Computed values

The band of the antisymmetric Ru-N stretch of NH bonded to three Ru (2 modes per cell) at the reacting site after the step NH2* → NH* + H* (earlier: NH2 is adsorbed alone) on bare Ru(0001) surface (1.0 nm² per periodic cell) was studied in r2SCAN+rVV10 (remark: not checked against measurements; the product may have lower forms), where its infrared intensity (per cell, field normal to the surface) equals 0.0 km/mol.
Within rev-vdW-DF2, the band of the bend of CH bonded to two C and two Mo (mixed with the skeletal bend at CH bonded to two C and two Mo; bend of CH bonded to two C and Mo; the 5th highest in wavenumber of 5 such; one mode per cell) at the reacting site after the step C5H5* → C5H4* + H* (earlier: Cp is adsorbed alone) on bare Mo(110) surface (1.1 nm² per periodic cell) (remark: not checked against measurements; the product may have lower forms) is found to have an infrared intensity (per cell, field normal to the surface) of 2.6 km/mol.